## Cu4IBr3 [P-43m]
DFT (LDA) results
remark: doubtful: it includes the strain energy of another functional's geometry
enthalpy of mixing ΔH_mix from the F-43m end members CuI and CuBr: 9.301 meV/atom